Computed values

1. TiW7 (Im-3m), (211) surface, ending in half a plane of W over TiW3: r2SCAN workfunction 4.4 eV
2. wurtzite GaN (P63mc), Al on Ga's site next to B on Ga's site: HSE06 pairing energy (Al_{Ga}^0 + B_{Ga}^+ → (Al_{Ga}–B_{Ga})^+, positive if bound) 0.02 eV, pairing energy (Al_{Ga}^0 + B_{Ga}^0 → (Al_{Ga}–B_{Ga})^0, positive if bound) -0.05 eV
3. SrCaZnSbAs (Cmc21), (130) surface, ending in Ca over Zn, from the bulk band edges: r²SCAN+rVV10 electron affinity (EA) 2.5 eV
4. w-AlN, germanium dopant on an aluminum site complexed with a nitrogen vacancy (Ge_{Al}–V_{N}): r2SCAN (3+/2+) charge transition level above the VBM -0.51 eV, (2+/+) charge transition level above the VBM 2.35 eV, (+/0) charge transition level above the VBM 2.89 eV, (0/2-) charge transition level above the VBM 4.10 eV